First-principles data

## Pd2Pt2Al [I4/mmm], on the lattice of Pd2Au2Al
DFT (r2SCAN) results
avg. NN distance rNN: 2.680 Å
⟨d⟩ from the Pt site to its 12 NNs: 2.882 Å

## La4Ti3O12 [#148], [11-20]–[1-100] shear strain: +1.8%
DFT (r2SCAN) results
avg. NN distance rNN: 2.021 Å
shortest La–neighbor distance in the first coordination shell: 2.417 Å
d_max from La to its first coordination shell: 2.833 Å

## CoCu3Al6 [P3m1], -1.5% uniaxial strain along [1-100], other dimensions held
DFT (r2SCAN) results
avg. NN distance rNN: 2.408 Å
shortest Co–neighbor distance in the first coordination shell: 2.362 Å
d_max from Co to its first coordination shell: 2.754 Å

## Cu3Sc3SiSe8 [#81], at the lattice parameters of Cu3Ga3SiSe8
hybrid DFT (HSE06) results
avg. NN distance rNN: 2.369 Å
⟨d⟩ from the Sc site to its 4 NNs: 2.527 Å

## Sr4Al5La [#123], at the lattice parameters of Sr4Mg5La
DFT (r2SCAN) results
avg. NN distance rNN: 3.555 Å
first-shell ⟨d⟩ at the Al site: 3.710 Å

## Hf7Ni6 [#166], at the lattice parameters of Ti7Ni6
DFT (r2SCAN) results
avg. NN distance rNN: 2.508 Å
first-shell ⟨d⟩ at the Hf site: 2.787 Å

## PbCdSe2 [#186], under uniaxial strain of -4.5% in the [11-20] direction, other dimensions fixed
DFT (r2SCAN) results
avg. NN distance rNN: 2.692 Å
shortest Cd–neighbor distance in the first coordination shell: 2.631 Å
d_max from Cd to its first coordination shell: 2.657 Å

## In2CoAu3Sn3 [#156], at the lattice parameters of In2AgAu3Sn3
DFT (r2SCAN) results
avg. NN distance rNN: 2.784 Å
⟨d⟩ from the Co site to its 10 NNs: 3.030 Å

## titanium(III) oxychloride (TiOCl) [#59], under uniaxial strain of -2.25% in the [010] direction, other dimensions fixed
r2SCAN+D3(BJ) results
avg. NN distance rNN: 2.102 Å
shortest Ti–neighbor distance in the first coordination shell: 1.954 Å
d_max from Ti to its first coordination shell: 2.093 Å

## Ti3Rh5Al4 [#25], at the lattice parameters of Ti3Co5Al4
DFT (PBEsol) results
avg. NN distance rNN: 2.490 Å
first-shell ⟨d⟩ at the Rh site: 2.649 Å

## manganese mononitride (MnN) [#139], +2% biaxial strain parallel to (100), zero out-of-plane strain
DFT (PBEsol) results
avg. NN distance rNN: 2.060 Å
shortest N–neighbor distance in the first coordination shell: 2.060 Å
d_max from N to its first coordination shell: 2.072 Å

## CsCl-type cobalt monosilicide, under uniaxial strain of +1% in the [111] direction, other dimensions fixed
DFT (PBEsol) results
avg. NN distance rNN: 2.387 Å
shortest Co–neighbor distance in the first coordination shell: 2.387 Å
d_max from Co to its first coordination shell: 2.408 Å

## alpha-quartz silica [#154], [11-20]–[0001] shear strain: +2.4%
hybrid DFT (HSE06) results
avg. NN distance rNN: 1.609 Å
shortest O–neighbor distance in the first coordination shell: 1.606 Å
d_max from O to its first coordination shell: 1.615 Å

## Fe2Rh3Ge [#164], at the lattice parameters of Fe2Co3Ge
DFT (r2SCAN) results
avg. NN distance rNN: 2.423 Å
first-shell ⟨d⟩ at the Rh site: 2.546 Å

## Cr6GaGe [#200], biaxial ε∥ = +2.4%, (001) plane
DFT (r2SCAN) results
remark: doubtful
avg. NN distance rNN: 2.325 Å

## ordered Ta0.5Nb0.5Rh3 [#123], -4.5% biaxial strain parallel to (001), zero out-of-plane strain
DFT (r2SCAN) results
avg. NN distance rNN: 2.611 Å
shortest Rh–neighbor distance in the first coordination shell: 2.611 Å
d_max from Rh to its first coordination shell: 2.676 Å

## HfFeCoIn [#216], at the lattice parameters of TiFeCoIn
DFT (PBEsol) results
avg. NN distance rNN: 2.585 Å
⟨d⟩ from the Hf site to its 8 NNs: 2.585 Å

## CoCu2Ti4 [#166], at the lattice parameters of CoCu2Al4
DFT (PBEsol) results
avg. NN distance rNN: 2.538 Å
⟨d⟩ from the Ti site to its 12 NNs: 2.671 Å

## BaPbBr [#166], at the lattice parameters of BaPbI
r2SCAN+D3(BJ) results
avg. NN distance rNN: 3.204 Å
⟨d⟩ from the Br site to its 3 NNs: 3.245 Å

## Mn4CuAgGa2 [#6], at the lattice parameters of V4CuAgGa2
DFT (r2SCAN) results
avg. NN distance rNN: 2.586 Å
⟨d⟩ from the Mn site to its 14 NNs: 2.787 Å

## ordered Na2Al0.5Ga0.5F5 [#12], [100]–[010] shear strain: +5.4%
DFT (r2SCAN) results
avg. NN distance rNN: 1.950 Å

## C10H6Se2 [#2], +2% biaxial strain parallel to (001), zero out-of-plane strain
HSE06+D3 results
avg. NN distance rNN: 1.238 Å
shortest C–neighbor distance in the first coordination shell: 1.079 Å
d_max from C to its first coordination shell: 1.437 Å

## BaGe2Te3 [#164], at the lattice parameters of BaSn2Te3
hybrid DFT (HSE06) results
avg. NN distance rNN: 3.242 Å
⟨d⟩ from the Ge site to its 6 NNs: 3.181 Å

## V3Al [Pm-3n]
DFT (r2SCAN) results
remark: doubtful: the cell's symmetry or starting geometry may have kept it from a lower structure
avg. NN distance rNN: 2.464 Å
shortest V–neighbor distance in the first coordination shell: 2.393 Å
d_max from V to its first coordination shell: 2.931 Å